Within r2SCAN+rVV10, polar orthorhombic (Pca21) HfO2 ((011) film at 0% biaxial strain, uniform polarization reversal with the polar and spacer layers swapping roles) is found to have a volume per cation at the transition state of 33.26 Å3 and a calculated Eg (at the transition state) of 5.29 eV.
The point defect W_Ga in CuAu-type In0.5Ga0.5As (atomically ordered alloy, global-minimum geometry for each charge state q) was studied in HSE (remark: not checked against measurements), where its P_min (q = +1, EF at VBM), lowest principal value of the elastic dipole tensor Pij (P > 0 for expansion) equals -0.4 eV, its intermediate principal value of the force dipole tensor (elastic dipole, positive for dilation of the crystal) in the +1 charge state, EF at the valence band top equals 2.7 eV and its P1 in the +1 charge state for EF = Ev (elastic dipole principal values ordered P1 ≥ P2 ≥ P3, positive for dilatation of the crystal) equals 2.7 eV.
Within r²SCAN, Cl_i diffusion in OsAl (Pm-3m) (highest-energy TS for 3D migration, Cl coordination: 3 Al + 2 Os) is found to have a net Bader charge of chlorine of -1.06 e and a Bader atomic volume of chlorine of 14.3 Å3.
Within PBEsol at r2SCAN's lattice, a nearest-neighbor B_Si–Cu_i pair in α-quartz silicon dioxide (P3_221) (charge state 0, C1 symmetry) is found to have a ⟨d(B–O)⟩ over 2 O neighbors of the defect B of 1.430 Å.